Calculated properties

r2SCAN+rVV10 gives the etch step *GaCl + Cl2(g) → *GaCl-Cl + Cl (on 1 As), where Cl is shared with Ga (Cl2 splitting its Cl-Cl bond; once the site has reacted with 1 Cl2) on adsorbate-free GaAs(110) (1.35 nm² cell) (remark: the molecule first splits at other atoms; the saddle covers only a later part of the step) a Ga-Cl distance at the transition state (a bond that the reaction forms) of 2.95 Å and a TS bond distance of the Cl–Cl bond cleaved in the reaction of 3.27 Å.